First-principles data

Formula, Symmetry, Case, observed, Method, Result
fluorite-type MgF2, "Fm-3m, cubic", -, "MgF2 (rutile, P42/mnm): electronic permittivity 1.9", r²SCAN, lowest optical-branch frequency at the BZ center (negative for an imaginary mode) 256.7 cm^-1; mean electronic dielectric constant ε∞ 2.061
ordered Cd0.5Zn0.5Te, "P-4m2, tetragonal", "[100] axis strained by -1.5%, remaining dimensions unchanged", -, bond-order (force field), lowest optical-branch frequency at the BZ center (negative for an imaginary mode) 88.79 cm^-1
La2TiScO6, P4/mmm, -, -, MACE-MPA-0 (machine-learned potential), lowest optical-branch frequency at the BZ center (negative for an imaginary mode) -113.9 cm^-1
TiNbMo2O10, "P4mm, tetragonal", -, -, PET-OMat-S (machine-learned potential), lowest optical-branch frequency at the BZ center (negative for an imaginary mode) 88.41 cm^-1
TiNbW2Co8, P3m1, -, -, PET-OMat-S (machine-learned potential), lowest optical-branch frequency at the BZ center (negative for an imaginary mode) 27.79 cm^-1
LiDy4ReCd2, "R-3m, rhombohedral", -, -, SevenNet-l3i5 (machine-learned potential), lowest optical-branch frequency at the BZ center (negative for an imaginary mode) 22.43 cm^-1
YTaO4, Pmn21, -, -, SevenNet-l3i5 (machine-learned potential), lowest optical-branch frequency at the BZ center (negative for an imaginary mode) 21.62 cm^-1
Zn3SeTe2, "P3m1, trigonal", -, -, Stillinger-Weber (force field), lowest optical-branch frequency at the BZ center (negative for an imaginary mode) 54.85 cm^-1
NbHfO4, "Cmmm, orthorhombic", -, -, GGA-PBE, lowest optical-branch frequency at the BZ center (negative for an imaginary mode) 107.2 cm^-1
cubic Mg2Sn, -, at p = 1 GPa, -, GGA-PBE, lowest optical-branch frequency at the BZ center (negative for an imaginary mode) 191.1 cm^-1
Hf3Ti2NbN6, "Amm2, orthorhombic", -, -, PET-MAD-S 1.6 (machine-learned potential), lowest optical-branch frequency at the BZ center (negative for an imaginary mode) 92.93 cm^-1
Li2ZrWO6, "P4/m, tetragonal", -, -, MACE-MPA-0 (machine-learned potential), lowest optical-branch frequency at the BZ center (negative for an imaginary mode) -237.3 cm^-1